[transition-state theory with Eckart tunneling on ωB97M-V//ωB97X-D3(BJ)] reaction Co(CH2CHCH2)(CO)3(g) + Si2H6(g) → Co(SiH3)(CO)3(g) + SiH3CH2CHCH2(g) (remark: not checked against measurements; part of the path wasn't followed, so the barrier may be higher): log10 of the high-pressure-limit rate constant (cm³ molecule⁻¹ s⁻¹) at 100 °C = -26.0, log10 of the high-pressure-limit rate constant (cm³ molecule⁻¹ s⁻¹) at 200 °C = -23.6, log10 of the high-pressure-limit rate constant (cm³ molecule⁻¹ s⁻¹) at 300 °C = -22.1, log10 of the high-pressure-limit rate constant (cm³ molecule⁻¹ s⁻¹) at 400 °C = -20.9
[optB88-vdW on rev-vdW-DF2 geometries] pristine (100) face of TiN, ordered monolayer of the carboxylic acid C13H10O2 (R-COOH → RCOO* + ½ H2, R = biphenyl-4-yl) (remark: this kind of calculation missed its lab check): optimal packing density among 3.2, 3.74 and 4.48 (lowest energy per molecule) = 4.48 molecules/nm²
[PBE0-D3(BJ)//ωB97X-D3(BJ)] gas-phase dissociative electron attachment e⁻ + Ru(chd)(CO)2 → Ru(chd)(CO)⁻ + CO, chd: 1,3-cyclohexadiene (remark: not checked against measurements): thermochemical onset at 0 K = 1.19 eV
[transition-state theory on r²SCAN+rVV10 (no better than guessing on published processes)] bare Mo(110) versus methylated amorphous SiO2 (a model of SiOCH), with 2.8 Si-CH3 and 1.4 OH per nm², initial uptake of bis(ethylcyclopentadienyl)ruthenium with no inhibitor, precursor at 10 Pa (remark: this method missed its lab check on sticking probabilities; first steps on ideal surfaces, not a film's selectivity; one patch of a glass that a learned potential made; the slab may have a lower form; this approach missed its lab check on selectivity; uptake on Mo(110) may be too high; uptake on SiOCH may be too high): orders of magnitude by which uptake on Mo(110) is faster than on SiOCH at 250 °C = 18.6, orders of magnitude by which uptake on Mo(110) is faster than on SiOCH at 350 °C = 15.6